First-principles data

According to r2SCAN shifted to the HSE06 gap, CdNaO₄P [Pnma] has a refractive index at 589 nm (along a) of 1.67, a refractive index at 589 nm (along b) of 1.67 and a refractive index at 589 nm (along c) of 1.65. According to r2SCAN+rVV10 shifted to the HSE06 gap, NaMnPaSe4 [Imma] has a refractive index at 589 nm (along a) of 3.18, a refractive index at 589 nm (along b) of 3.39 and a refractive index at 589 nm (along c) of 3.17.